Simulation summary

crystal; symmetry; case; functional; remark; base-10 logarithm of the solid solubility of phosphorus at 100 °C in atoms per matrix atom; base-10 logarithm of the solid solubility of phosphorus at 400 °C in atoms per matrix atom; base-10 logarithm of the solid solubility of phosphorus at 800 °C in atoms per matrix atom
WC (tungsten carbide); P-6m2; interstitial P, P on the C site with the host atom pushed off it, p(PH3) = p(H2) = 1 bar, assuming no compound formation; r2SCAN+rVV10 on rescaled r2SCAN geometries; "not checked against measurements; the small cell strains the interstitial, raising its energy"; -78.1; -42.9; -26.5
TiSi2 (titanium silicide); Cmcm; interstitial P, P_Si plus the kicked-out Si atom, p_P2 = 1 bar, competing compounds not considered; r2SCAN+rVV10 on rescaled r2SCAN geometries; "not checked against measurements; the lowest interstitial has a host atom off its site, which may take a high barrier to reach; in the undisturbed crystal it would dissolve less, bind to vacancies more strongly and perhaps move faster"; -50.3; -29.9; -20.3
NiSi (nickel silicide); Pnma; interstitial P, P on the Si site with the host atom pushed off it, p(PH3) = p(H2) = 1 bar, assuming no compound formation; r2SCAN; "not checked against measurements; the lowest interstitial has a host atom off its site, which may take a high barrier to reach; in the undisturbed crystal it would dissolve less, bind to vacancies much more strongly and perhaps move faster"; -35.7; -19.3; -11.6
TiAlN2 (titanium aluminum nitride); I41/amd; interstitial P, P_N plus the kicked-out N atom, p_P2 = 1 bar, competing compounds not considered; RPBE on rescaled r2SCAN geometries; "not checked against measurements; the small cell strains the interstitial, raising its energy"; -90.4; -52.4; -34.6